First-principles data

α-cristobalite SiO₂(101) surface with 4.9 single silanol groups per nm², band of the O-H stretch of weakly hydrogen-bonded OH bonded to Si (one mode per cell) at the reacting site before the step Si-O-H* + HfCl4 → Si-O-HfCl3* + HCl (earlier: SiCl4 binds at O-H and loses Cl as HCl, then H2O replaces the grafted group's Cl with OH, releasing HCl (three times)), 1.6 nm² cell
functional: rev-vdW-DF2
remark: such values missed their lab check in r2SCAN+rVV10
harmonic wavenumber: 3616 cm⁻¹